Relaxed structures from a DFT study of Na on Zn's site in MgZn7Se8 (F-43m)

They can include metastable forms and reference structures, such as a clean host or a free molecule. Learned potentials proposed many of the starting structures, and made any amorphous part.

A periodic cell (Mg4NaSe32Zn27, charge -1), relaxed in r2SCAN:
64
Lattice="0 11.4043 0 -11.4043 0 0 0 0 11.4043" pbc="T T T"
Zn -8.551 2.852 0.002
Zn -2.855 8.55 0.004
Se -4.263 1.399 1.397
Se -1.399 4.266 1.397
Se -10.005 7.14 1.396
Se -7.138 10.004 1.395
Se -1.454 9.95 1.449
Se -9.946 1.458 1.452
Se -7.158 4.246 1.454
Se -4.244 7.162 1.459
Zn -8.553 0.003 2.849
Zn -5.676 2.825 2.822
Zn -8.581 5.727 2.822
Zn -2.832 5.671 2.824
Zn -5.735 8.573 2.827
Zn -11.401 2.851 2.851
Zn -0.013 8.548 2.851
Zn -2.856 11.392 2.853
Se -4.155 4.15 4.148
Se -7.258 7.249 4.148
Se -7.162 1.46 4.235
Se -9.941 4.239 4.236
Se -1.467 7.16 4.239
Se -4.244 9.937 4.241
Se -1.401 1.4 4.26
Se -10.005 10.004 4.258
Mg -5.698 0.005 5.697
Zn 0 -0.001 5.699
Zn -8.576 2.823 5.727
Zn -2.828 2.827 5.669
Mg -11.4 5.703 5.694
Na -5.705 5.702 5.692
Zn -8.58 8.577 5.669
Zn -2.832 8.571 5.732
Se -10.001 1.401 7.134
Se -1.4 10.004 7.133
Se -4.238 1.464 7.16
Se -7.252 4.151 7.247
Se -1.458 4.244 7.153
Se -9.943 7.165 7.157
Se -4.156 7.244 7.25
Se -7.157 9.944 7.153
Zn -2.854 0.002 8.549
Zn -0.005 2.852 8.548
Zn -11.401 8.551 8.549
Zn -8.55 11.395 8.546
Zn -5.731 2.828 8.574
Zn -8.58 5.672 8.569
Zn -2.826 5.727 8.574
Zn -5.675 8.573 8.574
Se -1.457 1.458 9.942
Se -4.239 4.24 9.938
Se -7.166 7.163 9.936
Se -9.945 9.947 9.943
Se -7.138 1.402 9.996
Se -10.001 4.266 9.997
Se -1.4 7.14 10
Se -4.266 10.003 9.999
Mg -11.4 0.003 11.397
Zn -5.703 0 11.401
Zn -2.853 2.851 11.399
Mg -5.7 5.705 11.394
Zn 0 5.7 11.401
Zn -8.553 8.549 11.398

A periodic cell (Mg4NaSe32Zn27, charge +1), relaxed in r2SCAN:
64
Lattice="0 11.4043 0 -11.4043 0 0 0 0 11.4043" pbc="T T T"
Zn -8.55 2.862 0.016
Zn -2.858 8.526 0.018
Zn -5.698 11.402 0.003
Se -10.045 7.138 1.306
Se -4.265 1.433 1.428
Se -7.152 4.311 1.444
Se -7.143 10.028 1.381
Se -1.481 9.985 1.419
Se -9.937 1.479 1.475
Se -1.486 4.277 1.475
Se -4.217 7.172 1.507
Zn -6.05 2.545 2.551
Zn -11.291 8.688 2.721
Zn -8.655 5.774 2.79
Zn -5.726 8.616 2.792
Zn -8.559 0.01 2.86
Zn -0.004 2.857 2.86
Zn -2.683 5.867 2.899
Zn -2.858 11.384 2.879
Se -7.366 7.383 4.03
Se -9.899 4.219 4.216
Se -1.177 7.255 4.154
Se -4.216 9.896 4.236
Se -7.164 1.442 4.31
Se -1.487 1.479 4.274
Se -10.038 10.097 4.271
Se -3.896 4.824 4.82
Zn -2.703 8.483 5.549
Na -6.39 5.595 5.624
Zn -8.651 8.614 5.646
Mg -5.595 0.006 5.701
Mg -11.299 5.708 5.696
Zn -0.128 11.399 5.703
Zn -8.659 2.786 5.776
Zn -2.678 2.905 5.867
Se -3.95 6.558 6.554
Se -10.043 1.302 7.139
Se -1.496 9.922 7.125
Se -7.153 9.968 7.098
Se -4.211 1.514 7.167
Se -1.166 4.162 7.25
Se -9.907 7.192 7.187
Se -7.383 4.011 7.403
Zn -2.86 0.015 8.525
Zn -2.7 5.551 8.476
Zn -0.011 8.546 8.549
Zn -8.552 11.391 8.549
Zn -5.721 2.784 8.624
Zn -8.656 5.646 8.616
Zn -11.283 2.722 8.688
Zn -6.054 8.856 8.861
Se -4.21 4.241 9.889
Se -1.496 7.128 9.919
Se -9.941 9.93 9.927
Se -7.141 1.378 10.03
Se -1.485 1.425 9.978
Se -7.165 7.1 9.97
Se -4.266 9.977 9.972
Se -10.036 4.271 10.1
Mg -11.37 0.006 11.4
Zn -2.859 2.88 11.386
Mg -5.596 5.704 11.398
Zn -0.128 5.703 11.4
Zn -8.56 8.55 11.399

A periodic cell (Mg4NaSe32Zn27, charge -1), relaxed in r2SCAN:
64
Lattice="0 11.4043 0 -11.4043 0 0 0 0 11.4043" pbc="T T T"
Zn -5.698 0.004 0.002
Zn -8.559 8.548 0.004
Zn -2.845 8.563 0.002
Se -9.822 1.347 1.346
Se -1.56 4.408 1.296
Se -4.269 1.427 1.42
Se -7.152 4.254 1.449
Se -9.973 7.124 1.423
Se -4.271 7.197 1.442
Se -7.102 9.955 1.412
Se -1.455 9.958 1.456
Zn -5.705 2.851 2.85
Zn -2.885 5.731 2.816
Zn -8.525 11.386 2.821
Na -0.038 2.843 2.851
Zn -8.526 5.714 2.88
Zn -11.402 8.555 2.851
Zn -5.708 8.554 2.851
Zn -2.881 11.376 2.883
Se -7.156 1.456 4.245
Se -1.462 7.156 4.238
Se -4.27 4.282 4.274
Se -7.102 7.154 4.283
Se -4.27 9.915 4.255
Se -9.97 9.986 4.274
Se -1.561 1.293 4.409
Se -9.828 4.349 4.352
Mg -5.696 0.006 5.697
Zn -2.88 2.821 5.73
Zn -8.527 2.88 5.719
Mg -11.38 5.718 5.708
Zn -5.698 5.701 5.699
Zn -2.847 8.548 5.7
Zn -8.555 8.556 5.7
Zn -0.027 11.379 5.728
Se -9.97 1.428 7.123
Se -1.456 4.249 7.15
Se -7.103 4.289 7.149
Se -4.272 7.132 7.126
Se -4.269 1.448 7.19
Se -9.938 7.176 7.173
Se -7.154 9.951 7.155
Se -1.432 9.953 7.153
Zn -2.845 5.701 8.547
Zn -8.555 0.001 8.551
Zn -2.846 0.003 8.558
Zn -5.708 2.851 8.551
Zn 0.001 2.851 8.552
Zn -8.559 5.699 8.557
Zn -11.398 8.553 8.553
Zn -5.703 8.554 8.553
Se -4.272 4.259 9.911
Se -7.161 7.163 9.943
Se -1.433 7.16 9.948
Se -9.938 9.931 9.93
Se -7.102 1.418 9.951
Se -1.462 1.464 9.951
Se -9.973 4.279 9.981
Se -4.272 9.982 9.974
Zn -8.524 2.824 11.388
Zn -2.884 2.888 11.376
Mg -5.698 5.708 11.4
Zn -0.031 5.726 11.38
Mg -11.38 11.396 11.386

A periodic cell (Mg4NaSe32Zn27, charge +1), relaxed in r2SCAN:
64
Lattice="0 11.4043 0 -11.4043 0 0 0 0 11.4043" pbc="T T T"
Mg -5.703 5.699 0.003
Zn -8.548 8.543 0.011
Zn -2.842 8.572 0.031
Zn -3.038 2.698 0.055
Se -9.687 1.176 1.181
Se -4.557 1.351 1.362
Se -7.216 4.269 1.433
Se -7.064 9.86 1.43
Se -9.982 7.147 1.485
Se -4.185 7.114 1.456
Se -1.488 9.992 1.468
Se -1.795 3.744 1.957
Zn -2.997 0.082 2.704
Na -10.69 2.932 2.767
Zn -8.475 11.325 2.803
Zn -5.849 2.844 2.858
Zn -8.456 5.771 2.916
Zn -0.11 8.546 2.858
Zn -5.566 8.566 2.861
Zn -3.038 5.646 3.004
Se -1.727 2.016 3.685
Se -1.505 7.113 4.238
Se -9.986 9.949 4.233
Se -4.165 10.015 4.249
Se -7.232 1.428 4.273
Se -7.053 7.248 4.282
Se -4.557 4.339 4.351
Se -9.689 4.517 4.523
Zn -2.997 2.997 5.619
Mg -5.704 0.006 5.695
Zn -2.85 8.536 5.684
Zn -8.545 8.551 5.706
Zn -8.475 2.898 5.781
Zn -5.82 5.807 5.817
Mg -0.005 5.763 5.758
Zn -11.058 11.079 6.026
Se -4.164 1.452 7.09
Se -1.489 4.234 7.114
Se -1.433 9.959 7.147
Se -9.986 1.469 7.157
Se -7.065 4.271 7.244
Se -9.928 7.192 7.2
Se -4.257 7.151 7.155
Se -7.158 9.951 7.155
Zn -5.566 2.839 8.538
Zn -2.844 5.67 8.534
Zn -2.851 0.017 8.57
Zn -0.11 2.844 8.56
Zn -8.547 5.69 8.562
Zn -11.392 8.533 8.572
Zn -5.718 8.548 8.558
Zn -8.545 11.399 8.556
Se -7.052 1.42 9.857
Se -9.928 9.904 9.913
Se -1.506 1.464 9.993
Se -9.981 4.217 9.959
Se -4.187 4.245 9.991
Se -1.436 7.115 9.991
Se -7.166 7.153 9.952
Se -4.256 9.95 9.956
Zn -11.063 5.985 11.12
Zn -8.455 2.787 11.335
Zn -5.821 11.289 11.299
Mg -0.006 11.347 11.342

A periodic cell (Mg4NaSe32Zn27, charge +1), relaxed in r2SCAN:
64
Lattice="0 11.4043 0 -11.4043 0 0 0 0 11.4043" pbc="T T T"
Mg -5.716 5.678 0.022
Zn -8.561 8.546 0.01
Zn -5.684 11.401 0.04
Mg -0.121 11.308 0.05
Se -1.724 4.528 1.147
Se -4.221 1.397 1.421
Se -9.957 7.067 1.401
Se -1.488 9.7 1.378
Se -7.187 10.039 1.434
Se -7.176 4.193 1.505
Se -4.374 7.232 1.459
Se -10.469 1.116 2.06
Na -11.313 3.602 2.715
Zn -2.734 11.271 2.701
Zn -5.711 2.723 2.847
Zn -2.942 5.789 2.79
Zn -8.48 5.78 2.913
Zn -0.001 8.424 2.85
Zn -5.691 8.696 2.867
Zn -8.599 11.218 3.04
Se -0.843 1.161 3.725
Se -4.319 4.272 4.215
Se -4.154 10.026 4.232
Se -7.2 1.415 4.252
Se -1.495 7.1 4.254
Se -7.013 7.199 4.277
Se -9.925 9.7 4.368
Se -9.688 4.485 4.509
Zn -11.265 11.269 5.637
Zn -5.705 5.713 5.703
Zn -2.844 8.554 5.69
Mg -5.697 11.395 5.68
Zn -8.491 2.857 5.759
Mg -11.362 5.789 5.771
Zn -8.453 8.423 5.821
Zn -3.191 3.203 6.005
Se -9.971 1.4 7.086
Se -4.269 7.14 7.111
Se -1.421 10.041 7.068
Se -4.247 1.433 7.172
Se -1.42 4.241 7.168
Se -7.087 4.288 7.17
Se -7.127 9.95 7.182
Se -9.943 7.205 7.286
Zn -0.006 2.753 8.534
Zn -2.855 5.718 8.541
Zn -8.578 11.386 8.523
Zn -5.725 2.833 8.55
Zn -8.548 5.7 8.576
Zn -5.704 8.533 8.569
Zn -11.398 8.683 8.555
Zn -2.823 11.39 8.575
Se -4.304 4.258 9.875
Se -1.439 7.204 9.859
Se -7.136 1.394 9.979
Se -1.463 1.447 9.972
Se -10.047 4.271 9.958
Se -7.164 7.155 9.97
Se -9.933 10.012 10.001
Se -4.298 9.994 9.963
Zn -8.298 3.148 11.104
Zn -2.936 2.867 11.321
Zn -0.083 5.795 11.334
Zn -2.949 8.451 11.319

A periodic cell (Mg8NaSe64Zn55, charge -1), relaxed in r2SCAN:
128
Lattice="-11.4043 0 11.4043 0 11.4043 11.4043 -11.4043 11.4043 0" pbc="T T T"
Zn -8.554 5.708 2.848
Na -0.027 2.847 2.85
Zn -5.692 2.853 2.853
Zn -11.406 8.574 2.854
Zn -5.709 8.56 2.855
Se -4.275 4.276 4.279
Se -7.131 7.129 4.281
Se -9.977 9.987 4.278
Se -12.961 12.706 4.402
Zn -8.554 2.849 5.707
Mg -11.407 5.703 5.705
Zn -5.701 5.696 5.696
Zn -14.263 8.555 5.707
Zn -8.564 8.563 5.696
Zn -11.44 11.386 5.721
Mg -5.705 11.405 5.699
Zn -14.284 14.22 5.724
Se -7.132 4.279 7.13
Se -4.279 7.127 7.128
Se -9.978 12.827 7.12
Se -9.943 7.16 7.161
Se -12.84 9.95 7.156
Se -7.163 9.945 7.162
Se -15.683 12.855 7.191
Se -12.872 15.644 7.153
Zn -8.563 11.412 8.546
Zn -11.407 14.254 8.534
Zn -5.71 14.251 8.547
Zn -14.25 17.101 8.546
Zn -11.406 2.855 8.573
Zn -5.708 2.856 8.559
Zn -14.263 5.707 8.555
Zn -8.563 5.697 8.562
Zn -11.403 8.553 8.554
Zn -5.705 8.555 8.555
Zn -0.003 8.553 8.552
Zn -19.959 11.402 8.559
Zn -14.263 11.402 8.553
Se -7.161 7.16 9.947
Se -9.941 9.944 9.945
Se -12.862 12.861 9.944
Se -15.646 15.652 9.945
Se -9.975 4.277 9.987
Se -12.839 7.153 9.953
Se -15.685 9.974 9.976
Se -4.278 9.978 9.98
Se -18.51 12.823 9.955
Se -7.131 12.825 9.978
Se -9.983 15.678 9.974
Se -12.836 18.533 9.978
Zn -11.439 5.721 11.387
Zn -8.563 8.545 11.412
Zn -19.959 8.56 11.401
Zn -14.263 8.553 11.401
Mg -22.791 11.394 11.395
Zn -17.111 11.401 11.401
Mg -11.407 11.399 11.401
Zn -5.7 11.413 11.413
Zn -19.937 14.227 11.394
Zn -14.259 14.252 11.4
Zn -8.554 14.26 11.401
Mg -17.109 17.101 11.408
Zn -11.405 17.11 11.402
Zn -14.25 19.967 11.412
Se -12.96 4.4 12.708
Se -9.976 7.119 12.828
Se -18.511 9.953 12.825
Se -7.132 9.975 12.828
Se -21.232 12.753 12.75
Se -15.683 12.829 12.83
Se -4.275 12.828 12.831
Se -12.834 15.679 12.831
Se -9.983 18.536 12.831
Se -15.683 7.19 12.855
Se -12.863 9.941 12.863
Se -9.948 12.861 12.862
Se -7.163 15.647 12.864
Se -18.565 15.65 12.859
Se -15.648 18.564 12.857
Se -12.871 21.359 12.867
Zn -14.284 5.725 14.22
Zn -19.938 11.396 14.226
Zn -11.407 8.534 14.253
Zn -5.71 8.546 14.251
Zn -14.259 11.401 14.251
Zn -8.555 11.402 14.259
Zn -17.125 14.256 14.255
Zn -11.407 14.256 14.255
Zn -19.939 17.116 14.284
Zn -14.26 17.113 14.26
Zn -14.284 22.788 14.293
Se -12.871 7.152 15.647
Se -7.162 12.862 15.649
Se -9.946 15.647 15.648
Se -12.861 18.567 15.649
Se -15.647 9.945 15.652
Se -9.983 9.973 15.68
Se -12.834 12.829 15.681
Se -18.563 12.857 15.652
Se -15.683 15.679 15.68
Se -18.512 18.553 15.687
Se -15.682 21.316 15.654
Se -21.233 15.756 15.755
Zn -14.251 8.547 17.1
Zn -11.406 11.402 17.11
Zn -19.939 14.284 17.115
Zn -14.26 14.261 17.112
Mg -22.793 17.111 17.112
Zn -17.113 17.109 17.11
Zn -19.96 19.952 17.11
Mg -17.107 22.803 17.109
Se -12.837 9.976 18.535
Se -9.983 12.83 18.537
Se -15.686 18.532 18.534
Se -15.649 12.857 18.564
Se -12.863 15.647 18.569
Se -18.513 15.684 18.556
Se -21.355 18.577 18.578
Se -18.572 21.348 18.565
Zn -14.251 11.414 19.966
Zn -19.96 17.111 19.951
Zn -17.115 19.958 19.957
Se -15.682 15.653 21.318
Se -18.57 18.564 21.35
Se -21.353 21.333 21.333
Se -12.869 12.864 21.36
Zn -14.283 14.293 22.789
Mg -17.107 17.107 22.805

A periodic cell (Mg4NaSe32Zn27, charge +1), relaxed in HSE06:
64
Lattice="0 11.4043 0 -11.4043 0 0 0 0 11.4043" pbc="T T T"
Mg -5.708 5.698 0.003
Zn -8.549 8.541 0.012
Zn -2.849 8.567 0.029
Zn -3.033 2.69 0.054
Se -9.694 1.167 1.177
Se -4.552 1.353 1.371
Se -7.215 4.272 1.43
Se -7.066 9.86 1.429
Se -9.98 7.146 1.491
Se -4.19 7.103 1.453
Se -1.489 9.993 1.463
Se -1.803 3.728 1.973
Zn -2.99 0.081 2.709
Na -10.67 2.973 2.726
Zn -8.47 11.325 2.803
Zn -5.848 2.846 2.856
Zn -8.454 5.773 2.921
Zn -0.111 8.546 2.857
Zn -5.566 8.562 2.857
Zn -3.032 5.647 3.012
Se -1.712 2.029 3.672
Se -1.503 7.112 4.245
Se -9.982 9.945 4.226
Se -4.171 10.016 4.25
Se -7.222 1.425 4.276
Se -4.551 4.33 4.349
Se -7.054 7.247 4.284
Se -9.696 4.523 4.533
Zn -2.989 2.992 5.62
Mg -5.703 0.005 5.696
Zn -2.856 8.538 5.686
Zn -8.545 8.551 5.707
Zn -8.47 2.898 5.78
Zn -5.817 5.803 5.815
Mg -0.008 5.769 5.767
Zn -11.061 11.089 6.016
Se -4.171 1.451 7.089
Se -1.489 4.239 7.113
Se -1.44 9.961 7.144
Se -9.982 1.475 7.161
Se -7.066 4.272 7.245
Se -9.929 7.189 7.201
Se -4.259 7.151 7.158
Se -7.156 9.956 7.15
Zn -5.566 2.844 8.543
Zn -2.849 5.672 8.539
Zn -2.856 0.015 8.568
Zn -0.111 2.845 8.559
Zn -8.548 5.689 8.564
Zn -11.4 8.537 8.567
Zn -5.722 8.548 8.557
Zn -8.545 11.399 8.555
Se -7.054 1.417 9.858
Se -9.929 9.904 9.916
Se -1.503 1.456 9.994
Se -9.98 4.211 9.96
Se -4.191 4.249 10.002
Se -7.165 7.148 9.957
Se -1.44 7.119 9.986
Se -4.259 9.947 9.955
Zn -11.068 5.983 11.122
Zn -8.453 2.781 11.333
Zn -5.817 11.29 11.303
Mg -0.008 11.339 11.336

A periodic cell (Mg4NaSe32Zn27, charge -1), relaxed in HSE06:
64
Lattice="0 11.4043 0 -11.4043 0 0 0 0 11.4043" pbc="T T T"
Zn -5.699 0.004 0.003
Zn -8.559 8.549 0.007
Zn -2.843 8.562 0.001
Se -9.835 1.351 1.349
Se -1.548 4.396 1.305
Se -4.272 1.426 1.422
Se -7.149 4.255 1.447
Se -9.975 7.124 1.424
Se -4.27 7.192 1.442
Se -7.104 9.959 1.415
Se -1.454 9.959 1.454
Na -0.03 2.849 2.847
Zn -5.704 2.852 2.85
Zn -2.877 5.723 2.818
Zn -8.533 11.391 2.824
Zn -8.532 5.71 2.876
Zn -11.4 8.556 2.85
Zn -5.711 8.553 2.851
Zn -2.874 11.384 2.881
Se -7.153 1.454 4.248
Se -1.457 7.155 4.239
Se -9.838 4.35 4.348
Se -4.272 4.281 4.275
Se -7.106 7.149 4.282
Se -4.27 9.919 4.254
Se -9.972 9.984 4.276
Se -1.548 1.307 4.396
Mg -5.697 0.005 5.697
Zn -2.873 2.823 5.722
Zn -8.534 2.877 5.715
Mg -11.383 5.716 5.707
Zn -5.699 5.699 5.698
Zn -2.845 8.548 5.701
Zn -8.555 8.556 5.697
Zn -0.026 11.387 5.719
Se -9.972 1.425 7.122
Se -1.454 4.248 7.149
Se -7.105 4.287 7.146
Se -4.275 7.131 7.126
Se -4.269 1.448 7.186
Se -9.94 7.175 7.171
Se -7.155 9.953 7.153
Se -1.429 9.957 7.15
Zn -2.844 5.702 8.545
Zn -8.555 0.004 8.551
Zn -2.845 0.002 8.559
Zn -11.4 2.852 8.551
Zn -5.71 2.851 8.552
Zn -8.559 5.695 8.556
Zn -11.401 8.552 8.553
Zn -5.703 8.555 8.551
Se -4.271 4.26 9.915
Se -7.159 7.162 9.944
Se -9.94 9.934 9.93
Se -7.104 1.42 9.956
Se -1.457 1.464 9.951
Se -9.976 4.279 9.982
Se -1.431 7.154 9.952
Se -4.274 9.981 9.975
Zn -8.532 2.827 11.393
Zn -2.878 2.884 11.384
Mg -5.699 5.708 11.4
Zn -0.028 5.72 11.388
Mg -11.382 11.398 11.388

A periodic cell (Mg4NaSe32Zn27, net moment 1 μB), relaxed in HSE06:
64
Lattice="0 11.4043 0 -11.4043 0 0 0 0 11.4043" pbc="T T T"
Mg -5.695 5.698 0.005
Zn -8.546 8.548 0
Zn -2.839 8.564 0.007
Zn -5.701 11.398 0.006
Se -1.639 4.491 1.211
Se -9.84 1.359 1.351
Se -4.278 1.413 1.436
Se -7.153 4.252 1.45
Se -9.967 7.131 1.428
Se -4.265 7.192 1.447
Se -7.109 9.958 1.42
Se -1.455 9.956 1.458
Na -0.07 2.895 2.801
Zn -8.542 11.392 2.839
Zn -5.711 2.853 2.85
Zn -8.524 5.711 2.877
Zn -2.899 5.742 2.89
Zn -11.4 8.56 2.851
Zn -5.711 8.553 2.867
Zn -2.868 11.373 2.896
Se -7.16 1.456 4.245
Se -4.276 4.268 4.288
Se -9.839 4.351 4.344
Se -7.105 7.146 4.289
Se -1.451 7.161 4.251
Se -4.269 9.915 4.263
Se -9.972 9.982 4.279
Se -1.535 1.32 4.383
Mg -5.698 0.004 5.698
Zn -2.867 2.808 5.732
Zn -8.543 2.858 5.714
Mg -11.377 5.718 5.727
Zn -5.699 5.696 5.707
Zn -2.848 8.55 5.715
Zn -8.549 8.558 5.702
Zn -0.025 11.39 5.716
Se -9.973 1.423 7.126
Se -7.109 4.283 7.147
Se -4.274 7.125 7.133
Se -4.267 1.441 7.191
Se -1.455 4.244 7.152
Se -9.928 7.176 7.176
Se -7.15 9.95 7.157
Se -1.427 9.956 7.15
Zn -8.549 0 8.549
Zn -11.4 2.852 8.548
Zn -2.838 5.695 8.544
Zn -11.387 8.557 8.547
Zn -5.71 2.834 8.553
Zn -8.548 5.702 8.559
Zn -5.701 8.553 8.554
Zn -2.847 11.391 8.556
Se -1.449 1.449 9.946
Se -4.262 4.255 9.918
Se -7.147 7.157 9.949
Se -1.434 7.161 9.946
Se -9.927 9.927 9.928
Se -7.103 1.415 9.96
Se -9.967 4.275 9.977
Se -4.274 9.975 9.981
Zn -8.524 2.823 11.395
Zn -2.896 2.806 11.367
Zn -11.379 5.75 11.357
Mg -11.373 11.378 11.388

A periodic cell (Mg4NaSe32Zn27, charge +1), relaxed in DD-RSH-CAM:
64
Lattice="0 11.4043 0 -11.4043 0 0 0 0 11.4043" pbc="T T T"
Mg -5.709 5.7 0.002
Zn -8.557 8.539 0.015
Zn -2.85 8.567 0.029
Zn -3.022 2.69 0.058
Se -9.708 1.17 1.179
Se -4.552 1.355 1.374
Se -7.213 4.281 1.421
Se -4.19 7.091 1.445
Se -7.066 9.854 1.43
Se -9.988 7.14 1.497
Se -1.481 10 1.455
Se -1.767 3.725 1.976
Zn -2.977 0.087 2.71
Na -10.651 2.975 2.724
Zn -8.472 11.324 2.802
Zn -5.853 2.846 2.855
Zn -8.454 5.776 2.923
Zn -0.113 8.546 2.856
Zn -5.554 8.563 2.857
Zn -3.022 5.643 3.011
Se -1.672 2.033 3.668
Se -9.99 9.949 4.22
Se -7.22 1.416 4.285
Se -4.551 4.327 4.347
Se -1.496 7.105 4.253
Se -7.052 7.253 4.284
Se -4.171 10.029 4.257
Se -9.71 4.52 4.53
Zn -2.976 2.992 5.615
Mg -5.704 0.004 5.697
Zn -2.858 8.538 5.686
Zn -8.551 8.554 5.704
Zn -8.472 2.899 5.781
Zn -5.82 5.803 5.816
Mg -0.005 5.768 5.765
Zn -11.082 11.112 5.994
Se -4.171 1.444 7.076
Se -1.481 4.246 7.106
Se -7.154 9.963 7.143
Se -1.445 9.965 7.14
Se -9.99 1.481 7.157
Se -9.939 7.185 7.197
Se -4.26 7.151 7.159
Se -7.066 4.271 7.251
Zn -5.554 2.844 8.542
Zn -2.851 5.673 8.539
Zn -2.858 0.015 8.568
Zn -0.113 2.845 8.559
Zn -8.556 5.686 8.566
Zn -5.726 8.549 8.557
Zn -0.007 8.537 8.568
Zn -8.552 11.402 8.553
Se -7.051 1.417 9.852
Se -9.94 9.908 9.92
Se -1.496 1.448 10
Se -9.987 4.204 9.966
Se -4.191 4.256 10.014
Se -7.164 7.141 9.964
Se -1.445 7.112 9.994
Se -4.26 9.947 9.955
Zn -11.092 5.956 11.149
Zn -8.452 2.779 11.33
Zn -5.82 11.289 11.303
Mg -0.005 11.341 11.337

A periodic cell (Mg4NaSe32Zn27, charge -1), relaxed in DD-RSH-CAM:
64
Lattice="0 11.4043 0 -11.4043 0 0 0 0 11.4043" pbc="T T T"
Zn -5.7 0.005 0.004
Zn -8.561 8.55 0.007
Zn -2.842 8.562 0.002
Se -1.532 4.38 1.322
Se -9.856 1.36 1.358
Se -4.271 1.427 1.423
Se -7.143 4.261 1.44
Se -9.976 7.123 1.426
Se -4.274 7.184 1.439
Se -7.108 9.961 1.418
Se -1.446 9.966 1.448
Na -0.027 2.848 2.848
Zn -5.704 2.852 2.85
Zn -2.871 5.719 2.82
Zn -11.4 8.556 2.85
Zn -8.539 11.398 2.825
Zn -8.538 5.704 2.875
Zn -5.711 8.553 2.851
Zn -2.868 11.388 2.879
Se -1.451 7.149 4.246
Se -7.149 1.448 4.254
Se -9.86 4.341 4.34
Se -4.271 4.28 4.275
Se -7.109 7.146 4.28
Se -4.274 9.927 4.258
Se -9.972 9.984 4.275
Se -1.533 1.322 4.381
Mg -5.696 0.006 5.696
Zn -2.867 2.825 5.718
Zn -8.541 2.876 5.708
Mg -11.383 5.713 5.702
Zn -5.7 5.698 5.697
Zn -2.844 8.549 5.7
Zn -8.556 8.555 5.697
Zn -0.024 11.392 5.714
Se -9.973 1.426 7.122
Se -7.109 4.284 7.144
Se -1.446 4.255 7.142
Se -4.274 7.131 7.126
Se -7.149 9.96 7.147
Se -1.428 9.958 7.149
Se -4.273 1.444 7.178
Se -9.948 7.168 7.164
Zn -2.842 5.7 8.546
Zn -8.556 0.004 8.552
Zn -2.844 0.004 8.557
Zn -11.4 2.852 8.55
Zn -5.71 2.851 8.552
Zn -8.561 5.695 8.555
Zn -11.4 8.552 8.553
Zn -5.704 8.556 8.551
Se -4.275 4.264 9.923
Se -9.949 9.94 9.938
Se -7.108 1.422 9.959
Se -1.451 1.457 9.958
Se -9.976 4.278 9.983
Se -7.156 7.156 9.95
Se -1.429 7.152 9.955
Se -4.274 9.981 9.975
Mg -11.382 -0.001 11.392
Zn -8.538 2.828 11.399
Zn -2.872 2.882 11.388
Mg -5.698 5.709 11.399
Zn -0.026 5.715 11.393

A periodic cell (Mg4NaSe32Zn27, net moment 1 μB), relaxed in DD-RSH-CAM:
64
Lattice="0 11.4043 0 -11.4043 0 0 0 0 11.4043" pbc="T T T"
Mg -5.698 5.7 0.004
Zn -2.837 8.568 0.006
Zn -5.702 11.393 0
Se -1.651 4.506 1.196
Se -9.867 1.371 1.351
Se -4.284 1.404 1.44
Se -7.144 4.26 1.444
Se -9.96 7.133 1.431
Se -4.254 7.166 1.439
Se -7.109 9.959 1.421
Se -1.449 9.963 1.453
Zn -5.713 2.853 2.85
Na -0.097 2.91 2.782
Zn -11.399 8.565 2.849
Zn -8.549 11.4 2.838
Zn -8.525 5.709 2.877
Zn -2.899 5.743 2.929
Zn -5.709 8.547 2.865
Zn -2.868 11.371 2.896
Se -7.153 1.451 4.252
Se -9.872 4.345 4.325
Se -4.284 4.264 4.298
Se -7.106 7.141 4.291
Se -1.438 7.162 4.267
Se -4.275 9.918 4.27
Se -9.974 9.984 4.278
Se -1.528 1.333 4.368
Mg -5.698 0.005 5.698
Zn -2.867 2.808 5.734
Zn -8.551 2.863 5.706
Mg -11.376 5.717 5.726
Zn -5.702 5.702 5.714
Zn -8.549 8.561 5.701
Zn -2.85 8.553 5.72
Zn -0.025 11.396 5.712
Se -9.974 1.425 7.125
Se -7.109 4.28 7.147
Se -1.449 4.25 7.145
Se -4.272 7.124 7.14
Se -7.142 9.957 7.149
Se -4.274 1.434 7.187
Se -9.932 7.168 7.168
Se -1.425 9.955 7.151
Zn -8.549 0.001 8.545
Zn -11.4 2.854 8.544
Zn -2.836 5.697 8.542
Zn -11.385 8.555 8.55
Zn -5.708 2.837 8.559
Zn -8.543 5.705 8.555
Zn -5.703 8.555 8.552
Zn -2.85 11.387 8.553
Se -1.437 1.434 9.946
Se -4.253 4.263 9.943
Se -9.931 9.935 9.937
Se -7.105 1.412 9.964
Se -9.959 4.271 9.974
Se -7.137 7.149 9.956
Se -1.434 7.15 9.958
Se -4.272 9.968 9.982
Zn -11.346 5.757 11.349
Zn -8.523 2.826 11.397
Zn -2.898 2.77 11.364
Zn -8.542 8.551 11.401
Mg -11.374 11.376 11.387
